KH2PO2 (#15)
functional: r2SCAN
B/G: 2.14
longitudinal acoustic velocity: 3.83 km s⁻¹
shear sound velocity: 2.06 km s⁻¹
v_m: 2.30 km s⁻¹
Debye temp.: 283 K
κ_L,min: 0.76 W m-1 K-1

Mg4Pd2InGa (P-6m2)
functional: r2SCAN
remark: metallic, and in good metals electrons carry most of the heat
B/G: 2.24
longitudinal acoustic velocity: 4.77 km s⁻¹
shear sound velocity: 2.52 km s⁻¹
v_m: 2.82 km s⁻¹
Debye temp.: 315 K
κ_L,min: 0.77 W m-1 K-1

Ba2InRhO6 (Fm-3m)
functional: r2SCAN
B/G: 1.90
longitudinal acoustic velocity: 6.07 km s⁻¹
shear sound velocity: 3.37 km s⁻¹
v_m: 3.76 km s⁻¹
Debye temp.: 466 K
κ_L,min: 1.2 W m-1 K-1

C8H10Ag2N6O4S (C2/c)
functional: r2SCAN+rVV10
B/G: 2.77
longitudinal acoustic velocity: 3.86 km s⁻¹
shear sound velocity: 1.91 km s⁻¹
v_m: 2.14 km s⁻¹
Debye temp.: 300 K
κ_L,min: 0.95 W m-1 K-1

InIr4Ti5 (#123)
functional: r2SCAN
remark: metallic, and in good metals electrons carry most of the heat
B/G: 2.09
longitudinal acoustic velocity: 5.02 km s⁻¹
shear sound velocity: 2.71 km s⁻¹
v_m: 3.03 km s⁻¹
Debye temp.: 359 K
κ_L,min: 0.92 W m-1 K-1

Zr5Si (#65)
functional: r2SCAN
remark: metallic, and in good metals electrons carry most of the heat
B/G: 4.28
longitudinal acoustic velocity: 4.60 km s⁻¹
shear sound velocity: 1.94 km s⁻¹
v_m: 2.19 km s⁻¹
Debye temp.: 236 K
κ_L,min: 0.62 W m-1 K-1

RhMoTi3 (#63)
functional: r2SCAN
remark: metallic, and in good metals electrons carry most of the heat
B/G: 1.87
longitudinal acoustic velocity: 5.71 km s⁻¹
shear sound velocity: 3.19 km s⁻¹
v_m: 3.55 km s⁻¹
Debye temp.: 424 K
κ_L,min: 1.1 W m-1 K-1

CrTe2 (#186)
functional: r2SCAN+rVV10
remark: metallic, and in good metals electrons carry most of the heat
B/G: 2.74
longitudinal acoustic velocity: 2.93 km s⁻¹
shear sound velocity: 1.45 km s⁻¹
v_m: 1.63 km s⁻¹
Debye temp.: 163 K
κ_L,min: 0.37 W m-1 K-1

AlLaCa2N (#123)
functional: r2SCAN
remark: metallic, and in good metals electrons carry most of the heat
B/G: 1.56
longitudinal acoustic velocity: 5.57 km s⁻¹
shear sound velocity: 3.27 km s⁻¹
v_m: 3.63 km s⁻¹
Debye temp.: 372 K
κ_L,min: 0.80 W m-1 K-1

AlAuTi (#194)
functional: r2SCAN
remark: metallic, and in good metals electrons carry most of the heat
B/G: 2.19
longitudinal acoustic velocity: 4.90 km s⁻¹
shear sound velocity: 2.61 km s⁻¹
v_m: 2.92 km s⁻¹
Debye temp.: 342 K
κ_L,min: 0.87 W m-1 K-1

Cu2HgSiSe3S (Cm)
functional: r2SCAN
B/G: 2.60
longitudinal acoustic velocity: 4.18 km s⁻¹
shear sound velocity: 2.10 km s⁻¹
v_m: 2.36 km s⁻¹
Debye temp.: 252 K
κ_L,min: 0.60 W m-1 K-1

ZnPdSrSi2 (#119)
functional: r2SCAN
remark: metallic, and in good metals electrons carry most of the heat
B/G: 1.72
longitudinal acoustic velocity: 5.37 km s⁻¹
shear sound velocity: 3.07 km s⁻¹
v_m: 3.41 km s⁻¹
Debye temp.: 384 K
κ_L,min: 0.92 W m-1 K-1

Mn3LaGe2 (#194)
functional: r2SCAN
remark: metallic, and in good metals electrons carry most of the heat
B/G: 2.19
longitudinal acoustic velocity: 4.29 km s⁻¹
shear sound velocity: 2.29 km s⁻¹
v_m: 2.55 km s⁻¹
Debye temp.: 284 K
κ_L,min: 0.69 W m-1 K-1

C8H8AgF3N4O3S (#2)
functional: r2SCAN+rVV10
B/G: 2.33
longitudinal acoustic velocity: 3.39 km s⁻¹
shear sound velocity: 1.77 km s⁻¹
v_m: 1.98 km s⁻¹
Debye temp.: 272 K
κ_L,min: 0.82 W m-1 K-1

Sc2TaNbC4 (P2/m)
functional: r2SCAN
remark: metallic, and in good metals electrons carry most of the heat
B/G: 1.32
longitudinal acoustic velocity: 8.13 km s⁻¹
shear sound velocity: 4.99 km s⁻¹
v_m: 5.51 km s⁻¹
Debye temp.: 722 K
κ_L,min: 2.0 W m-1 K-1

Mg3MnCo8 (R3m)
functional: r2SCAN
remark: metallic, and in good metals electrons carry most of the heat
B/G: 2.19
longitudinal acoustic velocity: 5.82 km s⁻¹
shear sound velocity: 3.10 km s⁻¹
v_m: 3.46 km s⁻¹
Debye temp.: 439 K
κ_L,min: 1.2 W m-1 K-1

Co2RhGa3 (P4/mmm)
functional: r2SCAN
remark: metallic, and in good metals electrons carry most of the heat
B/G: 2.12
longitudinal acoustic velocity: 5.72 km s⁻¹
shear sound velocity: 3.08 km s⁻¹
v_m: 3.44 km s⁻¹
Debye temp.: 444 K
κ_L,min: 1.2 W m-1 K-1

BaRuIrP2 (I-4m2)
functional: r2SCAN
remark: metallic, and in good metals electrons carry most of the heat
B/G: 1.87
longitudinal acoustic velocity: 4.70 km s⁻¹
shear sound velocity: 2.63 km s⁻¹
v_m: 2.92 km s⁻¹
Debye temp.: 320 K
κ_L,min: 0.75 W m-1 K-1

SnNbHf (#139)
functional: r2SCAN
remark: metallic, and in good metals electrons carry most of the heat
B/G: 3.39
longitudinal acoustic velocity: 4.27 km s⁻¹
shear sound velocity: 1.97 km s⁻¹
v_m: 2.22 km s⁻¹
Debye temp.: 239 K
κ_L,min: 0.60 W m-1 K-1

Pt2Pd4Sr (#139)
functional: r2SCAN
remark: metallic, and in good metals electrons carry most of the heat
B/G: 3.17
longitudinal acoustic velocity: 4.18 km s⁻¹
shear sound velocity: 1.97 km s⁻¹
v_m: 2.22 km s⁻¹
Debye temp.: 255 K
κ_L,min: 0.67 W m-1 K-1

Mg2Zn (I4/mcm)
functional: r2SCAN
remark: metallic, and in good metals electrons carry most of the heat
B/G: 3.35
longitudinal acoustic velocity: 4.70 km s⁻¹
shear sound velocity: 2.17 km s⁻¹
v_m: 2.45 km s⁻¹
Debye temp.: 271 K
κ_L,min: 0.70 W m-1 K-1

GaFe2O4 (#15)
functional: r2SCAN+U
B/G: 2.61
longitudinal acoustic velocity: 7.36 km s⁻¹
shear sound velocity: 3.71 km s⁻¹
v_m: 4.16 km s⁻¹
Debye temp.: 563 K
κ_L,min: 1.7 W m-1 K-1

cubic BiLi3
functional: r2SCAN
B/G: 1.25
longitudinal acoustic velocity: 3.48 km s⁻¹
shear sound velocity: 2.16 km s⁻¹
v_m: 2.38 km s⁻¹
Debye temp.: 267 K
κ_L,min: 0.61 W m-1 K-1

Ti2AlB6 (P6/mmm)
functional: r2SCAN
remark: metallic, and in good metals electrons carry most of the heat
B/G: 1.09
longitudinal acoustic velocity: 11.5 km s⁻¹
shear sound velocity: 7.38 km s⁻¹
v_m: 8.11 km s⁻¹
Debye temp.: 1186 K
κ_L,min: 3.5 W m-1 K-1

Mg2BaGeSi (#107)
functional: r2SCAN
remark: metallic, and in good metals electrons carry most of the heat
B/G: 1.19
longitudinal acoustic velocity: 5.23 km s⁻¹
shear sound velocity: 3.30 km s⁻¹
v_m: 3.63 km s⁻¹
Debye temp.: 373 K
κ_L,min: 0.79 W m-1 K-1

Sb2AsP (#160)
functional: r2SCAN+rVV10
remark: metallic, and in good metals electrons carry most of the heat
B/G: 1.44
longitudinal acoustic velocity: 3.84 km s⁻¹
shear sound velocity: 2.31 km s⁻¹
v_m: 2.55 km s⁻¹
Debye temp.: 260 K
κ_L,min: 0.55 W m-1 K-1

YBiIrO6 (P-31c)
functional: r2SCAN
B/G: 2.12
longitudinal acoustic velocity: 4.97 km s⁻¹
shear sound velocity: 2.67 km s⁻¹
v_m: 2.98 km s⁻¹
Debye temp.: 369 K
κ_L,min: 0.99 W m-1 K-1

Ga3IrCa3Ge2 (#189)
functional: r2SCAN
remark: metallic, and in good metals electrons carry most of the heat
B/G: 1.67
longitudinal acoustic velocity: 4.63 km s⁻¹
shear sound velocity: 2.67 km s⁻¹
v_m: 2.97 km s⁻¹
Debye temp.: 325 K
κ_L,min: 0.75 W m-1 K-1

In2Pd2Mg3 (#166)
functional: r2SCAN
remark: metallic, and in good metals electrons carry most of the heat
B/G: 2.72
longitudinal acoustic velocity: 4.23 km s⁻¹
shear sound velocity: 2.10 km s⁻¹
v_m: 2.36 km s⁻¹
Debye temp.: 262 K
κ_L,min: 0.65 W m-1 K-1

MgRhSn (P-62m)
functional: r2SCAN
remark: metallic, and in good metals electrons carry most of the heat
B/G: 2.67
longitudinal acoustic velocity: 4.60 km s⁻¹
shear sound velocity: 2.30 km s⁻¹
v_m: 2.58 km s⁻¹
Debye temp.: 293 K
κ_L,min: 0.74 W m-1 K-1

PbCdRb2 (#63)
functional: r2SCAN
B/G: 1.96
longitudinal acoustic velocity: 2.11 km s⁻¹
shear sound velocity: 1.16 km s⁻¹
v_m: 1.29 km s⁻¹
Debye temp.: 110 K
κ_L,min: 0.20 W m-1 K-1

SrPS4 (#2)
functional: r2SCAN+rVV10
B/G: 2.80
longitudinal acoustic velocity: 3.79 km s⁻¹
shear sound velocity: 1.86 km s⁻¹
v_m: 2.09 km s⁻¹
Debye temp.: 214 K
κ_L,min: 0.49 W m-1 K-1